Simulation summary

We ran WC on CuAu-I-type MnPd (shear strain of +4.5% between the [100] and [001] directions) and found that its mean density of states in a window of roughly ±0.4 eV centred on EF is 0.481 states/eV per atom and its maximum local spin moment is 3.810 μ_B. Experiment gives unstrained MnPd (CuAuI type, P4/mmm) an ordered moment of 4.4 μB (for Mn, 298 K, neutron diffraction).

When Cu2SeTe [No. 187] (+0.8% uniaxial strain parallel to [0001]) is calculated with PET-OMAD-S (machine-learned potential), the cell volume per atom is 18 A^3/atom.